Computed values

Task: estimate the DD-PBE0 result for a-In-Ga-Zn-O (In:Ga:Zn = 5:1:6) containing an O_i defect (at a site where it rests at charge 0 as a peroxide ion, with O bonded to Zn at 2.05 Å, Zn at 2.16 Å, In at 2.22 Å, and O bonded to Zn at 1.94 Å, Zn at 2.24 Å, In at 2.32 Å, Zn at 2.46 Å) (remark: a learned potential made the glass; not checked against measurements, and a related check on crystals missed; a single hole may be bound too weakly; one site in one model).
Answer: (0/-) CTL below the CBM 0.50 eV, (-/2-) CTL below the CBM 1.51 eV, (0/-) CTL above the VBM 2.35 eV and (-/2-) CTL above the VBM 1.34 eV

Task: estimate the DD-PBE0 result for an interstitial O2 molecule in amorphous In-Ga oxide (In:Ga = 3:1) (at a site beside a void where it rests at charge 0 as a triplet O2 molecule, with O bonded to no metal, and O bonded to no metal) (remark: a learned potential made the glass; not checked against measurements, and a related check on crystals missed; one site in one model).
Answer: (0/2-) CTL below the CBM 0.60 eV, (0/-) CTL below the CBM 0.47 eV and (-/2-) CTL below the CBM 0.73 eV